First-principles data

Task: estimate the r2SCAN result for the (130) Zr5HfSi4 surface (P4/m, tetragonal).
Answer: work function 3.78 eV

Q: What does r2SCAN give for Zn2As2O7 (C2/c, monoclinic) (remark: without LO-TO splitting)?
A: The maximum zone-center phonon frequency (no LO-TO splitting) is 954 cm-1.

Q: What does G₀W₀@r²SCAN give for chalcopyrite CuTlSe2?
A: The inelastic mean free path (IMFP) of 5 eV electrons from G₀W₀ is 1.3 nm, the hot-hole lifetime at 2 eV (G0W0) is 4.9 fs and the hole IMFP at 2 eV (G0W0) is 0.53 nm.

Task: estimate the r²SCAN0 result for Ca3SrO4 (Pm-3m, cubic).
Answer: heat of formation -3.10 eV per atom